Compound	Symmetry	System	Theory	Result
δ-CaO$_3$Te	-	-	r2SCAN+rVV10	ρ 4.26 g/cc; ΔE vs. competing phases 48 meV atom⁻¹; cohesion energy 4.79 eV atom⁻¹
Bi$_3$S$_6$Sb	Pmc2$_1$	-	r2SCAN+rVV10	formation energy from the elements -0.42 eV atom⁻¹
LiRhRuSn	F$\bar{4}$3m	-	r2SCAN+rVV10	bulk modulus B 168 GPa
λ-CoO$_2$	-	-	r2SCAN	maximum magnetic moment on an individual atom 0.63 μB; saturation magnetization 0.38 T; absolute spin polarisation at the Fermi level 100 %; energy by which FM order is favored over the best competing order 25 meV per magnetic atom
Au3Ti10N9	P4mm	-	r2SCAN	calculated bandgap 0.00 eV
Cl$_2$Cs$_2$F$_4$Te	P$\bar{1}$	-	r2SCAN	formation energy from the elements -2.29 eV atom⁻¹
Ba$_3$HfO$_8$Sc$_2$	P4/mmm	-	HSE06	calculated bandgap 3.16 eV
CaCoGe	P4/nmm	-	r2SCAN	rigidity modulus 45 GPa; E 110 GPa
Cs2RbCuWTeS4	P21/m	-	r2SCAN+rVV10	ρ 4.12 g/cc; cohesion energy 3.98 eV atom⁻¹
HfLiNO$_3$RbSc	Pmma	-	r2SCAN+rVV10	ρ 6.19 g/cc; ΔE vs. competing phases 87 meV atom⁻¹; cohesion energy 6.00 eV atom⁻¹
tungstenite (S$_2$W)	P6$_3$/mmc	-	the RPA on parting layers (on PBEsol's orbitals, with r2SCAN+rVV10's spacing and relaxation)	ACFDT-RPA exfoliation energy E$_{exf}$ 21.3 meV/Å^2
TlBaMg2VO4(PO4)2	P-3	-	r2SCAN+rVV10	net magnetic moment μ 0.00 μB per atom
TbCeSe₃	Fddd	-	r2SCAN	formation energy from the elements -2.20 eV atom⁻¹
Mo$_3$Nb$_2$O$_{14}$	Cm	-	r2SCAN+rVV10	formation energy from the elements -2.37 eV atom⁻¹
Ag$_4$Mg$_5$Na$_6$O$_{20}$Si$_5$	Pc	-	r2SCAN+rVV10	formation energy from the elements -2.41 eV atom⁻¹
Ca4MgSn5F30	P-1	-	r2SCAN	conduction-band density of states effective mass 0.75 m₀; valence-band DOS effective mass 20.54 m₀; minimum interband spacing to the next-higher band over near-edge electron states 0.88 eV; electron effective mass in the lightest direction 0.74 m₀; electron effective mass in the heaviest direction 0.78 m₀; energy separation between the CBM and the opposite-spin conduction band edge 0.00 eV
Heusler AlCo$_2$Nb	-	(111) surface plane	r2SCAN	surface energy σ 2.99 J m-2
Ir$_4$SiTa	P2$_1$/m	(001) surface plane	r2SCAN	workfunction 4.85 eV
CuScTi11O24	P-1	-	r2SCAN+U	formation energy from the elements -3.20 eV atom⁻¹
La$_3$NTe$_3$	Pnma	-	r2SCAN+rVV10	average volume per atom 30.6 Å³ per atom
Ir$_4$LaO$_{24}$Sr$_7$Ta$_4$	P1	-	r2SCAN	calculated bandgap 0.00 eV
L10 AuCu	-	neutral vacant copper site (Va$_{Cu}$), Cu-rich conditions	r2SCAN	defect formation enthalpy ΔH$_f$ 0.49 eV
CuHfNi$_4$	R3m	-	r2SCAN	bulk modulus B 200 GPa
P$_{14}$Tb$_{15}$	I4/m	(001) surface plane	r2SCAN	surface energy σ 0.82 J m-2